DFT results

| Formula | Symmetry | Case | Method | Remark | Result |
|---|---|---|---|---|---|
| NH2NH adsorbed on Ir(211) precovered with 1.6 (MeCp) per nm² | - | 1.82 nm² cell | RPBE//rev-vdW-DF2 | the same calculation in rev-vdW-DF2 missed its lab check on clean surfaces | formation energy ΔE_f with respect to gaseous NH₃ and H₂ 1.27 eV |
| tetragonal NbP | I4₁md | free-standing 0.67 nm thick (100) film, 4 atomic planes, ordered array of 2.6 N adatoms per nm² on the upper surface, at 300 K, current flow in the [001] direction | r²SCAN | not checked against measurements; magnetic here, unlike the bulk, perhaps spuriously; functionals differ widely on its moments | width-normalized ballistic conductance 1.99 G₀/nm; area-normalized ballistic conductance 0.230 ×10¹⁵ S/m²; ballistic conductance per unit area normalised by its bulk value 9.08; conductivity ratio σ/σ_bulk assuming equal, constant relaxation times 5.77; ratio of majority-spin to total ballistic conductance 53 %; fraction of the adsorbate-free film's ballistic conductance along the same lattice direction 0.832 |
| non-crystalline In–Ga–Zn oxide with [In]:[Ga]:[Zn] = 4:1:1 | - | In atom (bonded to 5 O at 2.12 to 2.22 Å), defect-free, melt-quenched sample 7 | r2SCAN with semicore states | such values missed their lab check, which had only other elements; a learned potential made the glass | indium-115 quadrupolar coupling C_Q 134 MHz |
| I-substituted H/4H-SiC(0001̄) (one H atop each outermost C, 1.0 H per nm² replaced) | - | in-plane supercell area: 0.98 nm2 | r2SCAN+rVV10 | from a provisional projection; on the hexagonally stacked one of this polytype's two terraces | initial-state average ICOHP of the back bonds to Si left unbroken, for surface C that gains 1 added I neighbours -7.27 eV; avg. ICOHP (C–Si back bonds, intact), after modification, surface C bound to 1 added I -7.26 eV |
| amorphous gallium zinc oxide with an atomic Ga:Zn ratio of 1:2 | - | O atom (bonded to 1 Ga and 3 Zn at 1.87 to 2.45 Å), defect-free, melt-quenched sample 5 | LAK on r2SCAN geometries | such values missed their lab check; a learned potential made the glass | ¹⁷O quadrupole coupling constant (C_Q) 2.65 MHz |
| (100) germanium with a 2×1 dimer reconstruction and every dimer atom singly H-terminated | - | etch step (*Ge)2(*GeH)Ge• + SF4(g) → (*Ge)2(*GeH)GeF + SF3(g) (the dangling bond taking F from SF4), lateral cell size: 1.28 nm² | r2SCAN+rVV10 | its k-points omit Γ, so the gap may be too wide | highest occupied orbital energy of the initial slab on the absolute vacuum scale -4.93 eV; E_LUMO − E_vac of the slab before reaction -4.18 eV |
| clean m-HfO₂(1̄11) | - | C atom (bonded to N and 3 C; one of 2 alike) of intact adsorbed SiH2(NHtBu)2, θ = 0.76 nm⁻² | r2SCAN ΔSCF on r2SCAN+rVV10 geometries | its lab check passed, but had no case like this; at best metastable, as a reacted form is lower | C 1s core ionization energy (relative to the vacuum level of the surface with no adsorbate, calibrated using one experimental peak) 291.20 eV |
| nickel at the coincidence-lattice interface of copper (111) with the oxygen-terminated (0001) face of α-quartz SiO₂ | - | solute occupying the most open Cu site, one per 0.66 nm², surface cells matched 4:1, rotated by 0°, SiO₂ strained 2.8% and 2.8% | r²SCAN | not checked against measurements; an idealized interface, with no sites tried inside the SiO2 | impurity segregation energy with respect to the substitutional position in bulk Cu (negative = attractive) 0.09 eV |